DFT results

According to RPBE on rescaled r2SCAN geometries, an unsupported 2.08-nm-thick nanosheet with (0001) faces, made of Pt$_2$Al$_3$ (space group P$\bar{3}$m1, #164) (slab of 20 atomic planes cleaved to leave Al 0.97 Å above the underlying Pt plane on each face, conduction along [11$\bar{2}$0] at 300 K) (remark: not checked against measurements) has a ballistic conductance per width of 12.5 G₀/nm, a ballistic conductance per cross-sectional area of 0.461 ×10¹⁵ S/m², a ratio to the bulk's ballistic conductance per area of 0.974 and a ratio to the bulk's conductivity (at the same constant relaxation time) of 0.926. According to TASK, an interfacial As dangling bond backed by three Ga, with F added, in HfO$_2$/GaAs(110) (0.9 Å inside GaAs from interface 1, the top GaAs (110) surface capped by HfO$_2$) (remark: one site in one model; shallow levels aren't counted; a lower structure may be missing; the passivant doesn't stay bonded at the defect; the defect moves or rebonds away from this site) has a stable charge across the gap of GaAs of -2 e. At the PBE0-D3(BJ)/SMD//B3LYP-D4 level, H$_3$PO$_4$-induced Si–N bond rupture in SiH$_3$–NHSiH$_3$ (a model compound for polysilazane or hydrogen-rich nitride) in aqueous media (3 extra explicit H2O, [etchant] = 1 M, associative pathway) (remark: this method missed its lab check; no saddle was found, so a constrained structure stands in for it) shows a Gibbs energy of the first transition state relative to the separated reactants (Si-O forms, 25 °C) of 53.1 kJ/mol. At the hybrid DFT (HSE06) level, B on Si's site next to N on O's site in Si2N2O (space group Cmc21) (charge +1, spin 1/2, about C1 symmetry, nucleus: O with 2 Si at 1.60 to 1.64 Å, 4.02 Å from the atom with the most spin) shows an isotropic ¹⁷O hyperfine coupling a of -0.61 MHz, an axial ¹⁷O hyperfine coupling b (A∥ = a + 2b) of -1.24 MHz, a quadrupole coupling eQVzz/h of ¹⁷O of -5.41 MHz, a field-gradient asymmetry η of 0.13, a net spin on the atom (in its Voronoi cell) of 0.006 electrons and a net p spin on the atom (in its PAW sphere) of 0.005 electrons.